DFT results

compound  space group  method  remark  result
MnPbAl2  I4/mmm  PET-OMat-S (machine-learned potential)  -  elastic stiffness coefficient c11 83.12 GPa; elastic stiffness coefficient c12 71.41 GPa; elastic stiffness coefficient c13 31.25 GPa; elastic stiffness coefficient c33 87.58 GPa; elastic stiffness coefficient c44 -12.25 GPa
TiZrGe  P4/nmm  PET-OMat-S (machine-learned potential)  -  elastic stiffness coefficient c11 122.1 GPa; elastic stiffness coefficient c12 143.5 GPa; elastic stiffness coefficient c13 59.00 GPa; elastic stiffness coefficient c33 253.2 GPa; elastic stiffness coefficient c44 48.04 GPa
Ag2AuTlTiSe4  P-42m  MACE-MPA-0 (machine-learned potential)  -  elastic stiffness coefficient c11 40.39 GPa; elastic stiffness coefficient c12 27.18 GPa; elastic stiffness coefficient c13 27.46 GPa; elastic stiffness coefficient c33 41.07 GPa; elastic stiffness coefficient c44 -10.07 GPa
NaAuF2  P63/mmc  PET-MAD-S 1.6 (machine-learned potential)  -  elastic stiffness coefficient c11 88.42 GPa; elastic stiffness coefficient c12 50.81 GPa; elastic stiffness coefficient c13 62.45 GPa; elastic stiffness coefficient c33 154.4 GPa; elastic stiffness coefficient c44 -24.20 GPa
Sr2HgP2  I4/mmm  PBEsol+D3  -  elastic stiffness coefficient c11 75.17 GPa; elastic stiffness coefficient c12 30.61 GPa; elastic stiffness coefficient c13 5.85 GPa; elastic stiffness coefficient c33 98.35 GPa; elastic stiffness coefficient c44 -3.00 GPa
Sr3Ta2O8  R-3m  SevenNet-0 (machine-learned potential)  doubtful: the cell is unstable against strain in DFT  elastic stiffness coefficient c11 102.7 GPa; elastic stiffness coefficient c12 48.10 GPa; elastic stiffness coefficient c13 70.53 GPa; elastic stiffness coefficient c33 195.9 GPa; elastic stiffness coefficient c44 -5.68 GPa
VZrTa2Ge2  I4mm  PET-MAD-S 1.6 (machine-learned potential)  -  elastic stiffness coefficient c11 169.2 GPa; elastic stiffness coefficient c12 174.4 GPa; elastic stiffness coefficient c13 82.63 GPa; elastic stiffness coefficient c33 325.3 GPa; elastic stiffness coefficient c44 57.42 GPa
CdBi3N  Pm-3m  MACE-MPA-0 (machine-learned potential)  -  elastic stiffness coefficient c11 107.9 GPa; elastic stiffness coefficient c12 52.07 GPa; elastic stiffness coefficient c44 -4.11 GPa
Ti2AgGa  Fm-3m  DFT-PBEsol  doubtful: the cell is unstable against strain in DFT  elastic stiffness coefficient c11 127.4 GPa; elastic stiffness coefficient c12 133.6 GPa; elastic stiffness coefficient c44 77.87 GPa
Ti3FeRh2  P4/mmm  HSE03  doubtful: the cells may be in different spin or electronic states, so their differences needn't come from the stated change  elastic stiffness coefficient c11 369.1 GPa; elastic stiffness coefficient c12 91.74 GPa; elastic stiffness coefficient c13 140.9 GPa; elastic stiffness coefficient c33 321.7 GPa; elastic stiffness coefficient c44 -61.67 GPa
Ba2Rh2Si  R-3m  DFT-PBEsol  -  elastic stiffness coefficient c11 81.87 GPa; elastic stiffness coefficient c12 27.77 GPa; elastic stiffness coefficient c13 2.49 GPa; elastic stiffness coefficient c33 25.83 GPa; elastic stiffness coefficient c44 -2.85 GPa
strontium hexafluorogermanate  R-3  PET-MAD-S 1.6 (machine-learned potential)  -  elastic stiffness coefficient c11 19.87 GPa; elastic stiffness coefficient c12 -3.16 GPa; elastic stiffness coefficient c13 8.68 GPa; elastic stiffness coefficient c33 35.64 GPa; elastic stiffness coefficient c44 19.31 GPa
ScHfAl  P4/nmm  PET-OMat-S (machine-learned potential)  -  elastic stiffness coefficient c11 72.15 GPa; elastic stiffness coefficient c12 82.15 GPa; elastic stiffness coefficient c13 47.96 GPa; elastic stiffness coefficient c33 137.8 GPa; elastic stiffness coefficient c44 9.73 GPa
Ba2CoIn  R3m  PET-OMat-S (machine-learned potential)  -  elastic stiffness coefficient c11 25.24 GPa; elastic stiffness coefficient c12 18.12 GPa; elastic stiffness coefficient c13 0.26 GPa; elastic stiffness coefficient c33 -0.36 GPa; elastic stiffness coefficient c44 -0.13 GPa
CaZn2SSe2  I-4m2  DFT-PBEsol  doubtful: the cell is unstable against strain in DFT  elastic stiffness coefficient c11 88.63 GPa; elastic stiffness coefficient c12 25.40 GPa; elastic stiffness coefficient c13 48.50 GPa; elastic stiffness coefficient c33 84.11 GPa; elastic stiffness coefficient c44 -29.33 GPa
Ca2Sc2O5  P4/mmm  DFT-PBEsol  doubtful: the cell is unstable against strain in DFT  elastic stiffness coefficient c11 173.9 GPa; elastic stiffness coefficient c12 190.2 GPa; elastic stiffness coefficient c13 70.33 GPa; elastic stiffness coefficient c33 170.9 GPa; elastic stiffness coefficient c44 33.12 GPa
CuSnBi  F-43m  DFT-PBEsol  -  elastic stiffness coefficient c11 109.4 GPa; elastic stiffness coefficient c12 51.60 GPa; elastic stiffness coefficient c44 -1.33 GPa
MgPb3O4  P-43m  DFT-PBEsol  doubtful: the cell is unstable against strain in DFT  elastic stiffness coefficient c11 89.57 GPa; elastic stiffness coefficient c12 72.78 GPa; elastic stiffness coefficient c44 -49.48 GPa
CaZnGe2  R-3m  PET-OMAD-S (machine-learned potential)  doubtful: the cell is unstable against strain in DFT  elastic stiffness coefficient c11 62.15 GPa; elastic stiffness coefficient c12 58.79 GPa; elastic stiffness coefficient c13 23.91 GPa; elastic stiffness coefficient c33 89.80 GPa; elastic stiffness coefficient c44 -14.07 GPa
TiTa2VC3  R3m  DFT-PBEsol  doubtful: the cell is unstable against strain in DFT  elastic stiffness coefficient c11 441.8 GPa; elastic stiffness coefficient c12 156.1 GPa; elastic stiffness coefficient c13 151.7 GPa; elastic stiffness coefficient c33 389.7 GPa; elastic stiffness coefficient c44 -100.8 GPa
TaWSi2C4  P3m1  MACE-MPA-0 (machine-learned potential)  -  elastic stiffness coefficient c11 330.0 GPa; elastic stiffness coefficient c12 136.1 GPa; elastic stiffness coefficient c13 134.9 GPa; elastic stiffness coefficient c33 380.3 GPa; elastic stiffness coefficient c44 -214.0 GPa
K2ZnSnBi2  P3m1  DFT-r2SCAN  doubtful: the cell is unstable against strain in DFT  elastic stiffness coefficient c11 47.67 GPa; elastic stiffness coefficient c12 18.68 GPa; elastic stiffness coefficient c13 7.94 GPa; elastic stiffness coefficient c33 30.41 GPa; elastic stiffness coefficient c44 -19.83 GPa
TiRh2Al  P4/mmm  DFT-PBEsol  doubtful: the cell is unstable against strain in DFT  elastic stiffness coefficient c11 204.0 GPa; elastic stiffness coefficient c12 239.1 GPa; elastic stiffness coefficient c13 162.2 GPa; elastic stiffness coefficient c33 333.4 GPa; elastic stiffness coefficient c44 85.95 GPa
MnTlSn  I4mm  MACE-MPA-0 (machine-learned potential)  -  elastic stiffness coefficient c11 56.16 GPa; elastic stiffness coefficient c12 26.18 GPa; elastic stiffness coefficient c13 23.64 GPa; elastic stiffness coefficient c33 33.31 GPa; elastic stiffness coefficient c44 -14.69 GPa